{"compound": "KRbAl2S4 (potassium rubidium aluminum sulfide)", "space_group": "#6", "method": "HSE06+BSE", "589 nm refractive index with excitonic contributions included": 2.003}
{"compound": "BaSrPH", "space_group": "#186", "method": "PET-OMat-S+D3(BJ) (machine-learned potential)", "remark": "without LO-TO splitting", "ω_max(Γ) [1/cm]": 901}
{"compound": "ordered SnS1.5Te0.5", "space_group": "#6", "method": "r2SCAN+D3(BJ)", "average volume per atom [Å³/atom]": 26}
{"compound": "intermetallic YZrIr2Al", "space_group": "#119", "method": "r²SCAN", "remark": "without LO-TO splitting", "ω_max(Γ) [1/cm]": 335}
{"compound": "intermetallic ScTiMn4", "space_group": "#216", "method": "LDA (VWN)", "mean density of states in a window of roughly ±0.2 eV centred on E_F [states/eV per atom]": 1.378, "spin polarisation of the electronic states near the Fermi level [%]": 30.81, "maximum spin magnetic moment on a single atom [μ_B]": 0.421}
{"compound": "intermetallic WNi2", "space_group": "#71", "method": "r2SCAN-L", "heat of formation [eV atom⁻¹]": -0.1}
{"compound": "magnesium metastannate (MgSnO3)", "space_group": "#12", "method": "GGA-PBEsol", "heat of formation [eV atom⁻¹]": -2.1}
{"compound": "Cd2Be2SSe3", "space_group": "#156", "method": "r²SCAN", "lowest zone-center optical phonon frequency (negative if imaginary) [1/cm]": 26.71}
{"compound": "intermetallic Cr4In", "space_group": "#87", "method": "HSE", "average volume per atom [Å³/atom]": 13}
{"compound": "In2CuGa3O6 (indium copper gallium oxide)", "space_group": "#12", "system": "-3% biaxial strain parallel to (001)", "method": "HSE", "mean density of states in a window of roughly ±0.4 eV centred on E_F [states/eV per atom]": 0.167, "energy difference ΔE with respect to the unstrained lattice [meV per atom]": 23.25, "average in-plane stress (tensile positive) [GPa]": -10.79}
{"compound": "intermetallic Ti4W5", "space_group": "#164", "method": "PBEsol+DMFT", "largest local d moment surviving at long times in the paramagnet [μ_B]": 0.151, "largest instantaneous d-electron local moment [μ_B]": 1.600, "quasiparticle mass enhancement": 1.074}
{"compound": "MgCdHf2O6 (magnesium cadmium hafnium oxide)", "space_group": "#38", "method": "MACE-MPA-0 (machine-learned potential)", "maximum phonon frequency at Γ (simulation cell) [1/cm]": 683.4}